Computed values

Within GGA-PBEsol, the band of the rock of CH3 bonded to C (mixed with the rock of CH3 bonded to N; the higher in wavenumber of 2 such; 2 modes per cell) at the reacting site before the step N-Hf(NH2)(NEtMe)2* + NH3 → N-Hf(NH2)2(NEtMe)* + HNEtMe (earlier: Hf(NEtMe)4 binds at N-H and loses NEtMe as HNEtMe, then NH3 replaces the grafted group's NEtMe with NH2, releasing HNEtMe) on β-Si3N4(0001) with 6.0 NH2 and 6.0 NH per nm² (1.5 nm² cell) (remark: such values missed their lab check in r2SCAN+rVV10) is found to have a harmonic wavenumber (intensity-weighted mean) of 1054 cm-1.

the surface reaction CH₃CH₂I_ads → CH₃CHI_ads + H_ads on Mo(110) with 5.3 × 10¹⁴ cm⁻² of preadsorbed I (1.12 nm² cell) was studied in rev-vdW-DF2 (remark: this method missed its lab check on clean surfaces' barriers; the layer rearranges into a higher form than its reference, and a lower one may exist; the barrier may be too high, as the path starts above the reactants' lowest state), where its reverse activation barrier from the separately adsorbed products equals 0.71 eV.

Within PBEsol on HSE06 geometries, the (Ca_{Ga} + Sc_{Ga}) complex in GaN (charge +1, spin 1, about Cs symmetry, nucleus: Ga with 4 N at 1.93 to 1.95 Å, 4.66 Å from the atom with the most spin, mean of 2 alike) is found to have a net spin on the atom (in its Voronoi cell) of 0.003 electrons.

Within rev-vdW-DF2, CO adsorbed on CO-covered Ir(211) (initial coverage 7.3 per nm²) (1.09 nm² cell) (remark: the layer rearranges into a higher form than its reference, and a lower one may exist; the layer has a lower arrangement that the search missed) is found to have a shortest bond from adsorbate C to surface Ir of 2.04 Å and a C-O bond length within the adsorbate of 1.18 Å.

Within r2SCAN ΔSCF on r2SCAN+rVV10 geometries, an O atom (bonded to C; one of 3 alike) of intact adsorbed dicobalt hexacarbonyl tert-butylacetylene on clean monoclinic HfO₂(-111) slab (coverage 0.76 per nm²) (remark: not checked against measurements; at best metastable, as a reacted form is lower; less sure, as electrons probably drifted into a level that the hole pulls down) is found to have a core-level O 1s binding-energy shift (relative to O bonded to C in gaseous CCTBA) of -1.27 eV and a final-state (screening) part of the O 1s shift (relative to O bonded to C in gaseous CCTBA) of -1.14 eV.

The (S_{Si} + Sb_{Si}) complex in Si (charge 0, spin 1/2, about C3v symmetry, nucleus: Si with 1 S at 2.31 Å and 3 Si at 2.33 to 2.35 Å, with the most spin, mean of 3 alike) was studied in DD-PBE0 on HSE06 geometries (remark: the cell is far too small for this state), where its net spin on the atom (in its Voronoi cell) equals 0.084 electrons.

Within G₀W₀@r2SCAN + r2SCAN relaxation energies, the point defect Pdᵢ in C-type Dy₂O₃ (remark: a lower state may be missing; less sure for a partly filled d or f shell; the host's gap may be too narrow; not converged with the cell's size; not checked against measurements) is found to have a transition level above valence band (+1/0) of 2.95 eV.

A Ga atom (bonded to 5 O; 3.93 Å from the defect) at an O vacancy (charge 0; the missing O was bonded to 3 Ga; nearest metals Ga at 1.5 Å, Ga at 1.7 Å, Ga at 2.4 Å, Ga at 3.1 Å and Ga at 3.4 Å) in amorphous gallium zinc oxide with an atomic Ga:Zn ratio of 5:1 was studied in r²SCAN (remark: not checked against measurements; a learned potential made the glass; with the core hole its sign may differ), where its initial-state Ga 1s binding-energy shift (relative to its element's mean in the defect-free film) equals -0.29 eV and its initial-state Ga 1s binding-energy shift (relative to the same atom without the defect) equals -0.01 eV.

Within r²SCAN, an O atom (bonded to 1 Ga and 3 Zn; 3.09 Å from the defect) (the lower in shift of 2 such) at an O vacancy (charge 0; the missing O was bonded to 1 Ga and 3 Zn; nearest metals Zn at 1.4 Å, Ga at 1.6 Å, Zn at 2.4 Å, Zn at 2.6 Å and Zn at 3.3 Å) in amorphous In-Ga-Zn oxide (In:Ga:Zn = 1:3:6) (remark: not checked against measurements; a learned potential made the glass; includes a lasting rearrangement of the glass; with the core hole its sign may differ) is found to have an initial-state O 1s binding-energy shift (relative to its element's mean in the defect-free film) of -0.26 eV and an initial-state O 1s binding-energy shift (relative to the same atom without the defect) of -0.33 eV.

An O atom (bonded to 3 In and 1 Ga; 3.65 Å from the defect) at an O vacancy with one H 3.7 Å away (charge -1; as H on metal; the missing O was bonded to 4 In; the metals nearest to the vacant site are Ga at 1.7 Å, In at 1.7 Å, In at 1.8 Å, In at 3.2 Å and Zn at 3.6 Å) in non-crystalline In–Ga–Zn oxide with [In]:[Ga]:[Zn] = 4:1:1 was studied in r²SCAN (remark: such values missed their lab check; a learned potential made the glass; it may ionize in a larger cell; metals trap two of the electrons, and in HSE06 such forms are almost never as stable as charge +1), where its quadrupole coupling C_Q of ¹⁷O equals 2.51 MHz and its field-gradient asymmetry η equals 0.84.

Within PBEsol (partly with r2SCAN force constants) + T-matrix and Boltzmann transport, Sn on C's site in 3C-SiC (space group F-43m) (charge +3, 3 unpaired electrons, no free-carrier scattering, 1e20 defects/cm³) (remark: the same calculation in r2SCAN missed its lab check on dopants that give free carriers; the defect's scattering is probably a little low; leaves out scattering by the defect's spin or reorientation; from a small supercell, whose images affect the defect strongly) is found to have a mean phonon-defect scattering rate (2 THz) of 4.5 ns⁻¹, a mean phonon-defect scattering rate (3 THz) of 890 ns⁻¹, a mean phonon-defect scattering rate (4 THz) of 44 ns⁻¹, a mean phonon-defect scattering rate (6 THz) of 54 ns⁻¹, a mean phonon-defect scattering rate (8 THz) of 160 ns⁻¹ and a mean phonon-defect scattering rate (12 THz) of 170 ns⁻¹.

TiO₂(001) (anatase, initially bare) after HBr adsorption to a surface coverage of 5.5 per square nanometer (1.28 nm² cell) was studied in r2SCAN+rVV10 (remark: a rebuilt layer, which a real surface needn't reach; from a provisional projection; the starting surface has a lower form), where its mean ICOHP of the intact back bonds to O before the modification (surface Ti bonded to 1 Br of the added atoms) equals -4.60 eV and its mean ICOHP of the intact back bonds to O after the modification (surface Ti bonded to 1 Br of the added atoms) equals -4.43 eV.